Simulation summary

Compound	Symmetry	System	Method	Remark	Result
rhombohedral BaFe2HfO6	R3	cobalt incorporated on the iron sublattice (6-fold site), 1 of 6 replaced	PBE	-	net spin moment of the cell 1.003 μB; largest spin moment on one atom 3.731 μB
tetragonal In2AsBi	P4mm	isolated sheet, number of layers: 1	rev-vdW-DF2	doubtful	work function 4.30 eV